[DFT (r2SCAN)] AgZn7Ga4 (P-3m1, No. 164), Mg_Ag, 1/4 substitution: lattice constant a = 2.905 Å, lattice constant c = 25.75 Å, mean distance from the doped site to its 12 nearest neighbours = 2.853 Å, change in volume per atom = 0.369 %
[DFT (r2SCAN)] SrScAgTe2Se (Cmc2_1, No. 36): volume = 28.0 Å³/atom
[HSEsol] InSbS2Se (P2_1/m, No. 11), nanosheet, 2L: calculated band gap = 2.04 eV
[MACE-MPA-0 (machine-learned potential)] LaRh6In5 (Cmmm): lowest optical phonon at the zone centre (negative if imaginary) = 74.39 cm⁻¹
[PBEsol+DMFT] Cr2GaC MAX phase (P63/mmc), Pb substituting for Ga, 1 in 8: largest lasting moment of a d shell in the paramagnet = 0.614 μB, largest instantaneous moment of a d shell = 2.061 μB
[hybrid DFT (HSE06)] YRu3AlSn (P-6m2): density of states within about 0.4 eV of the Fermi level = 0.649 states/eV per atom
[DFT (r2SCAN)] (100) ordered In0.5Ga0.5S0.5Se0.5 surface (Pmn2_1, No. 31), 3.9 Å thick film: ionization potential = 5.98 eV
[HISS+SOC] (10-11) Hf2CN4 surface (P-3m1, No. 164), 5.7 Å thick film (remark: doubtful: it includes the strain energy of another functional's geometry): surface energy = 0.97 J/m2
[DFT-PBEsol] Zr5Sn3C (P6_3/mcm, No. 193), In_Sn, 1/12 substitution: substitution energy = 0.78 eV
[DFT-PBEsol] Ag3Sn (Pm-3m, No. 221), Au_Ag, 1/24 substitution: substitution energy = -0.16 eV
[DFT (r2SCAN)] Pt2InS3 (P-3m1), Cd substituting for In, 16.7% Cd: lattice constant a = 7.216 Å, lattice constant c = 5.160 Å, mean distance from the doped site to its 6 nearest neighbours = 2.845 Å, change in volume per atom = -0.999 %
[optB88-vdW] YCuSe2 (P2_1/c, No. 14): calculated widest gap near the Fermi level = 0.903 eV, calculated gap between filled and empty levels = 0.903 eV